monoclinic HfO2, Cr_Hf center, total magnetic moment 2 μB for q = +2 and 1 μB for q = +1
functional: HISS
remark: the same atoms are lower as another defect; such values missed their lab check
emission bandwidth at 0 K for electron capture by a center of charge +2: 0.38 eV